Simulation summary

Q: What does r²SCAN give for trigonal Hf2 N3 Sr1 (P-3m1, trigonal)?
A: The contrast of the reflectance between polarisations at 633 nm is 40 points, the mean ε2 of the transitions between bands from 800 to 2500 nm is 5.1, the mean absorption of a small sphere in water from 700 to 1350 nm is 30.5 μm² per μm³ and the mean absorption of a small sphere in water from 400 to 700 nm is 11.7 μm² per μm³.

Q: What does r²SCAN give for Mg2NiGa (F-43m)?
A: The contrast of the reflectance between polarisations at 633 nm is 0 points.

Q: What does r2SCAN+rVV10 give for TeSe (P4/nmm)?
A: The contrast of the reflectance between polarisations at 633 nm is 38 points.

Q: What does r²SCAN give for tetragonal Al1 Bi1 La1 O4 Sr2 (P4/nmm, tetragonal)?
A: The contrast of the reflectance between polarisations at 633 nm is 33 points, the mean ε2 of the transitions between bands from 800 to 2500 nm is 0.0, the mean absorption of a small sphere in water from 700 to 1350 nm is 33.4 μm² per μm³ and the mean absorption of a small sphere in water from 400 to 700 nm is 5.0 μm² per μm³.

Task: estimate the r²SCAN result for monoclinic Ga8 Ge2 O15 (C2/m, monoclinic) (wavelength: 633, thickness: 10).
Answer: contrast of the reflectance between polarisations at 633 nm 15 points, mean absorption of a small sphere in water from 400 to 700 nm 7.8 μm² per μm³, mean absorption of a small sphere in water from 700 to 1350 nm 21.0 μm² per μm³ and mean ε2 of the transitions between bands from 800 to 2500 nm 1.9

Task: estimate the r²SCAN result for tetragonal Ca5 Cu8 O16 Y3 (P4/mmm, tetragonal).
Answer: contrast of the reflectance between polarisations at 633 nm 8 points, mean ε2 of the transitions between bands from 800 to 2500 nm 0.2, mean absorption of a small sphere in water from 700 to 1350 nm 29.6 μm² per μm³ and mean absorption of a small sphere in water from 400 to 700 nm 11.8 μm² per μm³

Q: What does GGA-PBEsol give for orthorhombic Ag4 Ba4 K2 Li2 Po3 Te9 (Pmm2, orthorhombic) (wavelength: 633, thickness: 10)?
A: The contrast of the reflectance between polarisations at 633 nm is 18 points and the redness a* less yellowness b* is 14.

Task: estimate the r2SCAN+rVV10 result for rhombohedral Ag1 Mg1 Na1 Pd1 Sb2 (R3m, rhombohedral).
Answer: contrast of the reflectance between polarisations at 633 nm 3 points and redness a* less yellowness b* 39

Task: estimate the r²SCAN result for cubic Ag1 Ba3 Bi4 O12 (Im-3, cubic).
Answer: contrast of the reflectance between polarisations at 633 nm 0 points, mean ε2 of the transitions between bands from 800 to 2500 nm 0.8, mean absorption of a small sphere in water from 700 to 1350 nm 40.4 μm² per μm³ and mean absorption of a small sphere in water from 400 to 700 nm 6.4 μm² per μm³

Task: estimate the r²SCAN result for Ca3Sc4O8 (P4332).
Answer: contrast of the reflectance between polarisations at 633 nm 0 points, mean ε2 of the transitions between bands from 800 to 2500 nm 2.5, mean absorption of a small sphere in water from 700 to 1350 nm 44.2 μm² per μm³ and mean absorption of a small sphere in water from 400 to 700 nm 5.3 μm² per μm³

Task: estimate the r²SCAN result for cubic Cu16 Ga1 Li8 Si7 (Fm-3m, cubic).
Answer: contrast of the reflectance between polarisations at 633 nm 0 points and redness a* less yellowness b* 54

Task: estimate the r2SCAN+rVV10 result for cubic Ge1 Mg4 Pd4 Sb3 (P-43m, cubic).
Answer: contrast of the reflectance between polarisations at 633 nm 0 points and redness a* less yellowness b* -13

Q: What does r2SCAN+rVV10 give for Mg4Ni4GeSb3 (P-43m)?
A: The contrast of the reflectance between polarisations at 633 nm is 0 points and the redness a* less yellowness b* is 8.0.

Task: estimate the r²SCAN result for trigonal Lu1 S3 Sr2 (P-3m1, trigonal).
Answer: contrast of the reflectance between polarisations at 633 nm 27 points, mean ε2 of the transitions between bands from 800 to 2500 nm 7.4, mean absorption of a small sphere in water from 700 to 1350 nm 32.5 μm² per μm³ and mean absorption of a small sphere in water from 400 to 700 nm 7.8 μm² per μm³

Q: What does r²SCAN give for cubic perovskite CaNiH3?
A: The contrast of the reflectance between polarisations at 633 nm is 0 points, the mean ε2 of the transitions between bands from 800 to 2500 nm is 5.4, the mean absorption of a small sphere in water from 700 to 1350 nm is 30.2 μm² per μm³ and the mean absorption of a small sphere in water from 400 to 700 nm is 23.9 μm² per μm³.

Task: estimate the r²SCAN result for cubic La4 N1 O3 (Pm-3m, cubic).
Answer: contrast of the reflectance between polarisations at 633 nm 0 points, mean ε2 of the transitions between bands from 800 to 2500 nm 2.5, mean absorption of a small sphere in water from 700 to 1350 nm 5.3 μm² per μm³ and mean absorption of a small sphere in water from 400 to 700 nm 51.7 μm² per μm³

Q: What does GGA-PBEsol give for cubic Mg1 Pd1 Sn1 (F-43m, cubic) (wavelength: 633, thickness: 10)?
A: The contrast of the reflectance between polarisations at 633 nm is 0 points.

Task: estimate the r2SCAN+rVV10 result for trigonal Ag1 Li1 Mg3 Pd2 Sn3 (P3m1, trigonal).
Answer: contrast of the reflectance between polarisations at 633 nm 3 points and redness a* less yellowness b* 39

Q: What does r²SCAN give for tetragonal N16 Sc1 Ti13 (P4/mmm, tetragonal)?
A: The contrast of the reflectance between polarisations at 633 nm is 1 points, the mean ε2 of the transitions between bands from 800 to 2500 nm is 4.3, the mean absorption of a small sphere in water from 700 to 1350 nm is 16.5 μm² per μm³ and the mean absorption of a small sphere in water from 400 to 700 nm is 16.1 μm² per μm³.

Task: estimate the r²SCAN result for tetragonal B2 C2 Y1 (P4/mbm, tetragonal).
Answer: contrast of the reflectance between polarisations at 633 nm 22 points, mean ε2 of the transitions between bands from 800 to 2500 nm 7.3, mean absorption of a small sphere in water from 700 to 1350 nm 15.3 μm² per μm³ and mean absorption of a small sphere in water from 400 to 700 nm 23.9 μm² per μm³

Q: What does r²SCAN give for cubic H3 Ni1 Sr1 (Pm-3m, cubic)?
A: The contrast of the reflectance between polarisations at 633 nm is 0 points, the mean ε2 of the transitions between bands from 800 to 2500 nm is 1.6, the mean absorption of a small sphere in water from 700 to 1350 nm is 37.0 μm² per μm³ and the mean absorption of a small sphere in water from 400 to 700 nm is 14.3 μm² per μm³.

Task: estimate the r2SCAN+rVV10 result for rock-salt ZrN (Fm-3m).
Answer: contrast of the reflectance between polarisations at 633 nm 0 points

Q: What does r2SCAN+rVV10 give for cubic Li1 Te3 (Im-3m, cubic) (wavelength: 633, thickness: 10)?
A: The contrast of the reflectance between polarisations at 633 nm is 0 points.

Q: What does r²SCAN give for cubic Bi1 O6 Sr1 Ti2 (Fm-3m, cubic)?
A: The contrast of the reflectance between polarisations at 633 nm is 0 points and the redness a* less yellowness b* is 26.